bare Si(111), with adatoms and rest atoms (2×2), one impact of a neutral 50 eV Ar atom, incident along the normal, on a line that passes 1.28 Å from Si 1.3 Å below the top and 1.35 Å from Si 1.8 Å below the top, slab at 0 K | r2SCAN+rVV10 on r2SCAN geometries (remark: not checked against measurements; not converged with the k-mesh; one trajectory, not a mean) | ΔE_final of the relaxed Ar-holding slab and everything that left it, at rest, relative to the untouched slab plus free Ar 12.93 eV
amorphous SiO2 with a free OH surface concentration of 1.4 × 10¹⁴ cm⁻², one impact of a neutral 5 eV Cl atom, incidence along the surface normal, lateral distance 0.34 Å to the O atom 0.6 Å below the top and 1.46 Å to the Si atom 1.2 Å below the top, slab temperature 0 K | RPBE on r2SCAN geometries (remark: not checked against measurements; one trajectory, not a mean; a learned potential made the glass) | ΔE_final of the relaxed Cl-holding slab and everything that left it, at rest, relative to the untouched slab plus free Cl -0.21 eV
fluorinated (-111) facet of m-HfO2 carrying 18.3 F per nm², one impact of a neutral 25 eV Br atom, straight down the normal, aimed 1.14 Å off the F atom sitting 1.0 Å above the top and 1.30 Å off the Hf atom sitting 0.5 Å below the top, slab at 0 K | r2SCAN+rVV10 on r2SCAN geometries (remark: not checked against measurements; one trajectory, not a mean; too near zero to tell its sign) | lasting change in total energy on going from the undisturbed target and free incident particle to the relaxed target plus any departed particles at rest 0.02 eV
(0001)-oriented beta-Si3N4 with 6.0 NH2 plus 6.0 NH per nm² of surface, one impact of a neutral 25 eV Ar atom, incident along the normal, aimed at a point 0.1 Å from the highest Si atom, on a line that passes 0.52 Å from H 0.9 Å above the top and 0.98 Å from N at the top, slab at 0 K | PBEsol on r2SCAN geometries (remark: not checked against measurements; one trajectory, not a mean) | lasting change in total energy on going from the undisturbed target and free incident particle to the relaxed target plus any departed particles at rest 1.45 eV